First-principles data

* TiPtSe3Te (Pm), two-dimensional crystal, 2L: optB88-vdW DOS within ~0.2 eV of EF 0.182 states/eV per atom
* ordered Mg0.8Cd0.2Ag (P4/mmm): r²SCAN+rVV10 DOS within ~0.2 eV of EF 0.268 states/eV per atom
* HfTi2N3 (hafnium titanium nitride) (P-3m1), (10-10) facet, 5.3 Å thick film: AM05 DOS within ~0.2 eV of EF 0.510 states/eV per atom
* L21 MnNi2Si, (110) facet, 6.0 Å thick film: GGA-PBE DOS within ~0.2 eV of EF 0.548 states/eV per atom, spin polarization near the Fermi level -10.86 %, largest on-site spin moment 3.786 μB
* intermetallic RuCo (P-3m1), (10-10) facet, 6.9 Å thick film: GGA-PBEsol DOS within ~0.2 eV of EF 1.337 states/eV per atom, spin polarization near the Fermi level -26.41 %, largest on-site spin moment 1.785 μB
* B2 GdCd, (110) facet, 5.3 Å thick film: r²SCAN (remark: doubtful) DOS within ~0.2 eV of EF 0.755 states/eV per atom, spin polarization near the Fermi level 6.28 %
* B19 WIr (Pmma), (001) facet, 14.6 Å thick film: GGA-PBEsol DOS within ~0.2 eV of EF 0.798 states/eV per atom
* ordered Hf0.5Zr0.5 (P-6m2), (11-20) facet, 16.1 Å thick film: LDA DOS within ~0.2 eV of EF 0.953 states/eV per atom
* WMoTe4 (Pmn21), sheet, 2 layers: LDA DOS within ~0.2 eV of EF 0.245 states/eV per atom
* NiSi2 (Fm-3m): PW91 DOS within ~0.2 eV of EF 0.292 states/eV per atom, Fermi-surface average of vF 6.827 10⁵ m/s
* beta-LiPb (Pm-3m), (110) surface, 17.6 Å film: r²SCAN (remark: doubtful) DOS within ~0.2 eV of EF 0.288 states/eV per atom
* rhombohedral Bi (R-3m): RPBE (remark: doubtful) DOS within ~0.2 eV of EF 0.070 states/eV per atom
* intermetallic YTaGa6 (I4mm), (100) facet, 6.0 Å thick film: GGA-PBE DOS within ~0.2 eV of EF 0.719 states/eV per atom
* intermetallic AgAl (R-3m), (10-11) facet, 5.1 Å thick film: PW91 (remark: doubtful: the k-mesh, or the interpolation on it, may be too coarse) DOS within ~0.2 eV of EF 0.359 states/eV per atom
* intermetallic La3Sc (Imm2), (100) facet, 9.0 Å thick film: optB88-vdW DOS within ~0.2 eV of EF 1.663 states/eV per atom
* CsCl-type RuZr, (110) facet, 13.7 Å thick film: GGA-PBEsol DOS within ~0.2 eV of EF 0.618 states/eV per atom
* V2CO2 (I-4m2): PBE+D3(BJ) DOS within ~0.2 eV of EF 0.760 states/eV per atom, spin polarization near the Fermi level 46.46 %, largest on-site spin moment 0.384 μB
* intermetallic RuIr (R-3m), (10-11) facet, 7.0 Å thick film: GGA-PBE DOS within ~0.2 eV of EF 1.120 states/eV per atom
* intermetallic Ag3In (P-3m1), (10-10) facet, 7.8 Å thick film: LDA DOS within ~0.2 eV of EF 0.329 states/eV per atom
* hcp Ru (P63/mmc): GGA-PBEsol DOS within ~0.2 eV of EF 0.803 states/eV per atom, Fermi-surface average of vF 6.720 10⁵ m/s
* NbMoN2 (niobium molybdenum nitride) (P-6m2): GGA-PBEsol DOS within ~0.2 eV of EF 0.443 states/eV per atom
* TiTaSi4 (titanium tantalum silicide) (Amm2): GGA-PBEsol DOS within ~0.2 eV of EF 0.429 states/eV per atom
* Ta2Se (tantalum selenide) (P4/nmm), (100) facet, 5.0 Å thick film: rev-vdW-DF2 DOS within ~0.2 eV of EF 0.688 states/eV per atom
* TaAsCl (R3m), sheet, 1 layer: LDA DOS within ~0.2 eV of EF 0.486 states/eV per atom
* intermetallic ThCd2, (11-20) surface slab, around 8 angstroms thick, outermost thorium swapped out for yttrium: GGA-PBEsol (remark: doubtful) DOS within ~0.2 eV of EF 1.001 states/eV per atom
* In, (0001) surface slab, with a thickness of about 14 Å: GGA-PBE DOS within ~0.2 eV of EF 0.586 states/eV per atom
* intermetallic Fe2Co (Fmmm), (010) facet, 7.9 Å thick film: AM05 DOS within ~0.2 eV of EF 0.935 states/eV per atom, spin polarization near the Fermi level -50.69 %, largest on-site spin moment 2.715 μB
* NbCr3C4 (niobium chromium carbide) (C2/m), (100) facet, 9.6 Å thick film: GGA-PBE DOS within ~0.2 eV of EF 0.674 states/eV per atom, spin polarization near the Fermi level 25.03 %, largest on-site spin moment 1.498 μB
* HfC (hafnium carbide), (001) surface slab, with a thickness of about 12 Å: r²SCAN DOS within ~0.2 eV of EF 0.126 states/eV per atom
* CoNiB2 (cobalt nickel boride) (C2/m), (100) facet, 7.2 Å thick film: GGA-PBE DOS within ~0.2 eV of EF 0.624 states/eV per atom
* Cu (Fm-3m), (111) facet, 6.2 Å thick film: RPBE (remark: doubtful) DOS within ~0.2 eV of EF 0.344 states/eV per atom
* EuAl2Si2 (europium aluminum silicide) (P-3m1), (11-20) facet, 8.4 Å thick film: GGA-PBE (remark: doubtful) DOS within ~0.2 eV of EF 0.493 states/eV per atom, spin polarization near the Fermi level 82.83 %